First-principles data

crystal	space group	theory	result
C4H8Br4O2Sn	No. 60	r2SCAN+rVV10	bulk over shear modulus 2.13; longitudinal sound speed 2.81 km/s; transverse sound speed 1.51 km/s; mean sound speed 1.69 km/s; Debye temperature 207 K; minimum lattice thermal conductivity 0.55 W/(m K)
Tl3HoSb2Se6	No. 12	r2SCAN+rVV10	electrons per atom (filled shells, Sb 5p) 2.4; electrons per atom (filled shells, Se 4p) 4.6; band centre from the valence band top (filled shells, Se 4p) -2.52 eV
ordered IrIn0.2Ga0.8	No. 123	DFT (r2SCAN)	field gradient Vzz (In) -5.75 ×10²¹ V/m²; field gradient's asymmetry (In) 0.00; quadrupole coupling size (In) 107 MHz; highest NQR line (In) 17.9 MHz
K2Hg2HfI6	No. 12	r2SCAN+rVV10	energy above hull 115 meV/atom; cohesive energy 2.70 eV/atom; density 5.16 g/cm³; formation energy with spin-orbit coupling -0.971 eV/atom
MnAu5	No. 123	DFT (r2SCAN)	magnetisation 0.48 T; spin polarisation at Fermi level -10 %
Y2Al3Si2	No. 12	DFT (r2SCAN)	shear modulus 70.9 GPa; Young's modulus 169 GPa; Poisson ratio 0.19; density 3.92 g/cm³; hydrostatic bulk modulus 91.3 GPa; universal anisotropy index 0.18
Gd2Re2Si2B	No. 12	DFT (r2SCAN)	nearest neighbours (Re–B) 2.04 Å; nearest neighbours (Re–Si) 2.47 Å; nearest neighbours (Gd–B) 2.70 Å
TlCdScF6	No. 74	r2SCAN shifted to the HSE06 gap	onset of direct absorption at 1 per μm 6.28 eV; calculated onset above band gap 0.10 eV; onset of direct absorption at 10 per μm 6.45 eV; direct absorption at 589 nm 0.00 per μm; efficiency of an ideal solar cell 0.5 μm thick by direct absorption 0.0 %
Zn	No. 12	DFT (r2SCAN)	mean Bader charge (Zn) 0.00 e
C4H2N3S2	No. 2	r2SCAN+rVV10	electron density of states mass 2.5 m_e; effective density of conduction states at 300 K 9.7e+19 per cm³; distance to the next conduction band 0.02 eV; hole mass 3.4 m_e; hole density of states mass 3.5 m_e; effective density of valence states at 300 K 1.7e+20 per cm³
Y2ZrInC	No. 123	DFT (r2SCAN)	electrons per atom (filled shells, Y 4d) 2.0; band centre from the Fermi level (filled shells, Y 4d) -2.24 eV; electrons per atom (filled shells, Zr 4d) 2.8; band centre from the Fermi level (filled shells, Zr 4d) -2.00 eV; electrons per atom (filled shells, In 5s) 1.2; band centre from the Fermi level (filled shells, In 5s) -5.81 eV
SrV4O10	No. 2	r2SCAN+U	net magnetic moment 0.13 μB/atom
Mg2RhCu3	R-3m	DFT (r2SCAN)	bulk modulus 120 GPa
SrYAu2	No. 123	DFT (r2SCAN)	permittivity at 633 nm (ε1) -4.3; permittivity at 633 nm (ε2) 5.9
Hf2Co2Sn	Cmmm	DFT (r2SCAN)	elastic constant (C11) 177 GPa; elastic constant (C12) 65.4 GPa; elastic constant (C13) 90.4 GPa; elastic constant (C22) 255 GPa; elastic constant (C23) 56.8 GPa; elastic constant (C33) 217 GPa
Rb4La3SbS8	R-3m	r2SCAN+rVV10	nearest neighbours (Sb–S) 2.82 Å; nearest neighbours (La–S) 2.89 Å; nearest neighbours (Rb–S) 3.33 Å